a-In–Ga–Zn–O with cation ratio In:Ga:Zn = 2:1:3, O atom (bonded to 2 In, 1 Ga and 1 Zn; 3.82 Å from the defect) at interstitial H (charge +1; as a hydroxyl; nearest metals Zn at 2.4 Å, In at 2.5 Å, Zn at 2.7 Å, In at 2.7 Å and Ga at 3.0 Å) by HSE06 on r2SCAN geometries (remark: such values missed their lab check; a learned potential made the glass; includes a lasting rearrangement of the glass) -> nuclear quadrupole coupling constant C_Q of ¹⁷O 3.72 MHz
InMe3 adsorbed on α-cristobalite SiO2(101) with 4.9 OCH3 per nm², 0.61 intact molecules per nm² by RPBE-D3//r2SCAN+rVV10 (remark: not checked against measurements; at best metastable, as a reacted form is lower in r2SCAN+rVV10) -> adsorption energy, negative when adsorption is favourable -0.51 eV